| Crystal | Symmetry | Case | Functional | Remark | Result |
|---|---|---|---|---|---|
| KLa₄AlTiTa₄O₂₀ | P1̄ | - | r2SCAN | - | energy above the lowest-energy combination of other phases 74 meV per atom |
| BaRh₂Se₄ | P2₁/m | start: r²SCAN | G₀W₀@r2SCAN | - | lowest direct E_g^QP (G0W0 from r2SCAN) 1.63 eV; difference between the direct and fundamental band gaps (G0W0 from r2SCAN) 0.13 eV |
| ScMgV₂Al₃ | P6̄m2 | - | r2SCAN | - | density ρ 3.50 g/cm³; cohesive energy E_c 3.87 eV/atom; DOS at the Fermi level 0.609 per eV per atom |
| Sr7Cu16MnO24 | P1 | - | r2SCAN+U | the magnetic order is undecided | magnetic moment 0.10 μB per atom |
| CuPd(HCO3)(NO3)3 | P21 | - | r2SCAN+U+rVV10 | - | bulk elastic modulus 15 GPa |
| RhPdAl₂ | Pmma | (112)-oriented surface | r2SCAN | - | vacuum work function 4.91 eV |
| Na₄Ga₃Ge₃O₁₂(OH) | Cc | - | r2SCAN | - | density ρ 3.36 g/cm³; energy above the lowest-energy combination of other phases 12 meV per atom; cohesive energy E_c 4.58 eV/atom |
| Ca16Si3Sb2Te7 | P1 | neutral Te vacancy, Te-rich | r2SCAN+rVV10 | - | formation energy 4.32 eV |